Compound & Space group & System & Functional & Remark & Result \\
\hline
gas-phase reaction NiCl2(cod) → NiCl2 + cod & - & cod: 1,5-cyclooctadiene & ωB97M-V//PBE0-D3(BJ) & not checked against measurements; unsure, as CCSD(T) disagrees; a ground state's spin is unsure & bond-breaking enthalpy at 298 K 121.3 kJ mol⁻¹; ΔG_rxn at 298 K and 1 bar 70 kJ mol⁻¹; ΔG_rxn at 500 K and 1 bar 36 kJ mol⁻¹; ΔG_rxn at 700 K and 1 bar 3 kJ mol⁻¹ \\
amorphous ternary oxide containing indium and gallium in a mole ratio of 1 to 1 & - & O atom (bonded to 3 In and 1 Ga; 3.45 Å from the defect) at interstitial H (charge +1; as a hydroxyl; nearest metals Ga at 2.4 Å, In at 2.6 Å, Ga at 2.9 Å, In at 3.0 Å and In at 3.2 Å) & r²SCAN & such values missed their lab check; a learned potential made the glass & electric quadrupole coupling constant C_Q of the O-17 nucleus -2.31 MHz; electric field gradient asymmetry parameter 0.60 \\
amorphous SiO2 network & - & reaction Si-O + HCl → Si-Cl + H-O of one molecule with one Si-O bond, attack on Si bonded to 4 O, cleaving one typical 1.62 Å bond to O that bridges 2 Si at 142° & r2SCAN+rVV10 & barely checked against measurements; a learned potential made the glass; probably about 0.2 eV too low, to judge by coupled cluster on molecules & transition state energy E_TS (referenced to the free gas and pristine glass) 1.65 eV; E_a (from the molecule's lowest state next to the bond) 2.01 eV \\
NbRh & Pmma & r2SCAN structure, axes b < c < a & r²SCAN & - & specific Sharvin conductance, (001) plane 0.902 ×10¹⁵ S/m²; specific Sharvin conductance, (100) plane 0.701 ×10¹⁵ S/m²; specific Sharvin conductance, (010) plane 0.972 ×10¹⁵ S/m²; specific Sharvin conductance, (110) plane 0.979 ×10¹⁵ S/m²; specific Sharvin conductance, (101) plane 0.893 ×10¹⁵ S/m²; specific Sharvin conductance, (011) plane 1.03 ×10¹⁵ S/m² \\
Al & Fm-3m & He migration by the interstitial mechanism, path: the lowest for long-range travel & r²SCAN & - & diffusion barrier 0.12 eV \\
GaN & - & Pb dopant on a Ga site (Pb(Ga)), overall spin moment 1 μB when the defect charge is 0, 0 μB when it is -1 & HISS & such barriers missed their lab check, and real ones can be far lower & classical electron-capture energy barrier from the crossing of the configuration-coordinate curves, initial charge 0 0.01 eV; nonradiative electron capture barrier in the Marcus approximation, charge state 0 before capture 0.01 eV \\
non-crystalline In–Ga–Zn oxide with [In]:[Ga]:[Zn] = 4:2:3 & - & In atom (bonded to 5 O; to 6 O without the defect; 2.98 Å from the defect) at interstitial H (charge -1; as a hydroxyl; nearest metals Zn at 2.3 Å, Zn at 2.5 Å, Zn at 2.7 Å, In at 2.7 Å and In at 2.8 Å) & r²SCAN & such values missed their lab check, which had only other elements; a learned potential made the glass; it may ionize in a larger cell; metals trap two of the electrons, and in HSE06 such forms are almost never as stable as charge +1 & indium-115 quadrupolar coupling C_Q 274 MHz; electric field gradient asymmetry parameter 0.63 \\
Y-doped polar orthorhombic ZrO2 (Pca2₁) with Y on 6.25% of cation sites and charge-compensating vacancies on 1.56% of O sites & - & ε_xx = ε_yy = 0% referred to the polar phase's (111) plane, this phase's own lowest-energy orientation, one SQS realization, Zr30Y2O63 & DFT-LDA & not checked against measurements & smallest pseudocubic lattice constant 5.033 Å; second-longest pseudocubic lattice parameter 5.066 Å; long-axis lattice parameter of the pseudocubic cell 5.215 Å \\
free-standing TiO2(110) thin film (rutile, P42/mnm, 4 cation layers) & - & after in-plane lattice relaxation, areas referred to the as-cut slab, bare surfaces & r2SCAN+rVV10 & not checked against measurements; the k-mesh can miss a band edge & average bulk-based EA of the two surfaces 5.27 eV \\
perovskite-structured SrTiO3 & - & (111) film clamped to the lattice of SrRuO3, space group C2/c, pseudocubic axes a ≤ b ≤ c, single domain at 0 K and fixed strain & DFT-LDA & the same calculation in r2SCAN+rVV10 missed its lab check; a very soft mode makes the permittivity uncertain normal to the film; functionals disagree over twofold along one direction; functionals disagree on whether it's polar; its symmetry isn't settled; omits the quantum motion that keeps real SrTiO3 non-polar & isotropic average of the static dielectric tensor 3580; through-thickness static relative permittivity 9060; static dielectric tensor component ε_aa 3660; b-axis static dielectric constant 3540; static dielectric constant along c 3540 \\
gas-phase Os(OH)3 fragmentation yielding Os(OH)2 and OH & - & - & B2GP-PLYP-D3(BJ)//ωB97X-D3(BJ) & not checked against measurements; includes a large, rough spin-orbit shift; a ground state's spin is unsure & D_0 3.50 eV \\
Ag3O & #162 & r2SCAN-optimized geometry & r²SCAN & it has a gap, or nearly one, in some functional, so may be no metal & specific Sharvin conductance, (0001) plane 0.133 ×10¹⁵ S/m²; specific Sharvin conductance, (10-10) plane 0.110 ×10¹⁵ S/m²; specific Sharvin conductance, (11-20) plane 0.111 ×10¹⁵ S/m²; specific Sharvin conductance, (10-11) plane 0.122 ×10¹⁵ S/m² \\
monoclinic HfO2 & #14 & Ag(i) diffusion, path: the lowest for long-range travel, charge +1 & r²SCAN & not checked against measurements & diffusion barrier 2.61 eV \\
gaseous Al(vinyl) & - & name: vinylaluminium & ωB97M-V//ωB97X-D3(BJ) & not checked against measurements & ionization energy without geometry relaxation 7.92 eV; adiabatic ionisation energy 7.81 eV \\
gas-phase dissociation SiMe2(OSiMe3)2⁺ → (CH3)2SiOSi(CH3)2OSi(CH3)3 + CH3⁺ & - & parent molecule: octamethyltrisiloxane & ωB97M-V//ωB97X-D3(BJ) & not checked against measurements & D(0 K) 4.91 eV \\
gaseous [ZnF2]2 & - & name: zinc difluoride dimer & ωB97M-V//ωB97X-D3(BJ) & not checked against measurements & adiabatic IE with rearrangement upon ionization 12.69 eV; VEA 0.77 eV; adiabatic electron affinity EA_ad (anion undergoes rearrangement) 1.92 eV; vertical detachment energy (VDE) of the structurally rearranged anion 3.61 eV \\